Calculated properties

RPBE-D3//r2SCAN+rVV10 predicts that AlMe2(OiPr) adsorbed on fluorinated bixbyite In2O3(111), with 3.4 bridging F per nm² (coverage 0.56 per nm², reacted: split into AlC4H10O (on F, In and O) and CH3 (on O), 1 Al-C bond opened) (remark: not checked against measurements; electrons probably enter the slab's conduction band, so it's sensitive to the cell and method; counts from the monomer, though the vapour can be largely dimers; other products may be lower) has a reactive chemisorption energy, gas-phase reference (negative = exothermic) of -2.99 eV.
RPBE//rev-vdW-DF2 gives (CH3)2NNH2* dissociation to CH3N(CH2)NH2* + H* on CH2CHCH2/Ir(111) with 2.9 CH2CHCH2 species/nm² (periodic surface cell of 1.03 square nanometres) (remark: the layer rearranges into a higher form than its reference, and a lower one may exist; any barrier to entering the layer is left out) a TS energy vs. gas-phase reactant of 1.53 eV.
rev-vdW-DF2 gives an antiparallel bilayer of Bi2Se3 in AbCaB BaCbA stacking (stacking notation starts at the bottom, capitals mark anions) (remark: not checked against measurements; sensitive to the choice of valence shells) an energy relative to AbCaB CbAcB stacking of 124.08 meV per unit cell and a van der Waals gap (distance between facing atomic planes) of 3.626 angstrom.
r²SCAN gives F bound to the Si vacancy in Ti5Si3 (space group P6_3/mcm, no. 193) (F adjacent to 3 Ti) a partial charge on fluorine from Bader analysis of -0.88 e and a fluorine atomic volume V from Bader partitioning of 10.9 Å^3.